OH on Mo(110) in the presence of preadsorbed Cp (2.3 × 10¹⁴ cm⁻²), 1.75 nm² cell by rev-vdW-DF2 → shortest O-Mo distance (adsorbate O, surface Mo) 2.15 Å, oxygen–hydrogen bond length in the adsorbate 0.97 Å
O2 adsorbed on bare β-Mo2N(001), coverage 0.69 per nm², intact by RPBE (remark: the surface is metastable, as it has a lower form; at best metastable, as a reacted form is lower in r2SCAN+rVV10) → shortest adsorbate–surface O–Mo distance 1.99 Å